DFT results

r2SCAN+rVV10 gives monoclinic C4H12Cl2FeO4 (P21/c, No. 14) a mean on site force constant (Fe) of 148 N/m, a mean on site force constant (H) of 239 N/m, a mean on site force constant (C) of 820 N/m, a mean on site force constant (O) of 500 N/m and a mean on site force constant (Cl) of 57 N/m.

HSE06+SOC gives holes in rhombohedral Bi2TeSe2 (R3m, No. 160) a Seebeck coefficient at 300 K (doping 1e+18 per cm³) of 97 μV/K, a Seebeck coefficient at 300 K (doping 1e+19 per cm³) of 151 μV/K, a Seebeck coefficient at 300 K (doping 1e+20 per cm³) of 121 μV/K and a Seebeck coefficient at 300 K (doping 1e+21 per cm³) of 36 μV/K.

r2SCAN meta-GGA gives Na3Sc2(BO3)3 (R-3c) a calculated band gap of 4.25 eV.

r2SCAN+U gives brannerite-type MnV2O6 (C2/m, No. 12) (at 600 K) a cubic forces at classical thermal displacements percent of harmonic of 22, a four phonon percent of heat carrying phonons scattering of 17 and a tunnelling percent of conductivity of 29.

r2SCAN+SOC gives electrons in triclinic Ti3TeO8 (P1, No. 1) a Seebeck coefficient at 300 K (doping 1e+18 per cm³) of -722 μV/K, a Seebeck coefficient at 300 K (doping 1e+19 per cm³) of -524 μV/K, a Seebeck coefficient at 300 K (doping 1e+20 per cm³) of -328 μV/K and a Seebeck coefficient at 300 K (doping 1e+21 per cm³) of -142 μV/K.

r2SCAN meta-GGA predicts that monoclinic KNaMg2Si4O10F2 (C2/m, No. 12) (at 300 K) has a median speed (heat carriers along the best direction) of 3.5 km/s and a median lifetime (heat carriers along the best direction) of 2.2 ps.

r2SCAN meta-GGA predicts that orthorhombic Dy2TiO5 has a formation energy of -3.77 eV/atom.

r2SCAN+rVV10 gives BaMgBiF (P4/nmm) (at 600 K) a median free path (heat carriers) of 11 nm, a median speed (heat carriers) of 1.7 km/s and a median lifetime (heat carriers) of 6.7 ps.

r2SCAN meta-GGA gives orthorhombic Sc3As2S (Immm, No. 71) a mean phonon frequency (Sc) of 197 cm-1, a mean phonon frequency (As) of 180 cm-1 and a mean phonon frequency (S) of 239 cm-1.

r2SCAN and HSE06 gives trigonal SrVTeO6 (P312, No. 149) a strongest infrared line of 336 cm-1, a strongest infrared line's intensity of 2604 km/mol, a total infrared intensity of 6808 km/mol and a highest polar longitudinal frequency of 729 cm-1.

r2SCAN meta-GGA predicts that tetragonal Pr2MgNi2 (P4/mbm, No. 127) has a mean phonon frequency (Pr) of 91 cm-1, a mean phonon frequency (Mg) of 191 cm-1 and a mean phonon frequency (Ni) of 107 cm-1.

HSE06+SOC gives monoclinic BaP3 (C2/m, No. 12) a undoped conductivity over relaxation time (600 K) of 0.00012 ×10¹⁸ per Ω m s and a undoped conductivity over relaxation time (900 K) of 0.0092 ×10¹⁸ per Ω m s.

HSE06+SOC gives tetragonal ThOSe (P4/nmm, No. 129) a undoped Seebeck coefficient (a, 900 K) of -157 μV/K and a undoped Seebeck coefficient (c, 900 K) of -4 μV/K.

r2SCAN+U gives rhombohedral Zn2CoWO6 (R3, No. 146) a rms displacement at 298 K (Zn, c) of 0.148 Å, a rms displacement at 298 K (Zn, perpendicular to c) of 0.080 Å, a rms displacement at 298 K (Co, c) of 0.083 Å, a rms displacement at 298 K (Co, perpendicular to c) of 0.067 Å, a rms displacement at 298 K (W, c) of 0.060 Å and a rms displacement at 298 K (W, perpendicular to c) of 0.063 Å.

r2SCAN meta-GGA gives hexagonal YHg3 (P63/mmc, No. 194) a superconducting gap of 0.16 meV, a gap spread of 21 %, a London penetration depth of 48 nm, a coherence length of 590 nm, a Sommerfeld coefficient with phonon enhancement of 6.8 mJ/(K² mol of formula units) and a states of both spins at Fermi level of 0.45 per eV per atom.

r2SCAN+U gives orthorhombic FeSbO4 (Cmmm, No. 65) a magnetic moment of 0.00 μB/atom.

r2SCAN+rVV10 gives trigonal CdZnSe2 (P3m1, No. 156) (at 300 K) a median free path (heat carriers) of 54 nm, a median speed (heat carriers) of 1.7 km/s and a median lifetime (heat carriers) of 32 ps.

r2SCAN meta-GGA gives orthorhombic Sr2ScAlO5 (Ima2, No. 46) a strongest infrared line of 798 cm-1, a strongest infrared line's intensity of 799 km/mol, a total infrared intensity of 7336 km/mol and a highest polar longitudinal frequency of 874 cm-1.

r2SCAN meta-GGA predicts that monoclinic LaSnF7 (P21/c, No. 14) (remark: without LO-TO splitting) has a highest zone-center phonon of 632 cm-1.

r2SCAN+rVV10 gives hexagonal LaBr3 (at 300 K) a frequency below which heat is carried (50%) of 42 cm-1 and a frequency below which heat is carried (90%) of 117 cm-1.

HSE06+SOC gives holes in La4As2O4S5 (P1) a highest power factor over relaxation time (300 K) of 7.4 ×10¹⁰ W/(m K² s), a highest power factor over relaxation time (600 K) of 11 ×10¹⁰ W/(m K² s) and a highest power factor over relaxation time (900 K) of 13 ×10¹⁰ W/(m K² s).

r2SCAN meta-GGA predicts that the Sr 3d core level of cubic Laves phase SrRh2 (reference: strontium, in space group 225) has a binding energy from the Fermi level of 131.76 eV, a binding energy shift of -2.44 eV, an initial state part of the shift of -2.59 eV and a screening part of the shift of 0.15 eV.

r2SCAN+U predicts that Y2MgVO6 (P21/c) has a rms displacement along one axis at 298 K (Y) of 0.068 Å, a rms displacement along one axis at 298 K (Mg) of 0.066 Å, a rms displacement along one axis at 298 K (V) of 0.059 Å and a rms displacement along one axis at 298 K (O) of 0.074 Å.

r2SCAN meta-GGA gives double perovskite Eu2HoTaO6 (remark: without LO-TO splitting) a highest zone-center phonon of 760 cm-1.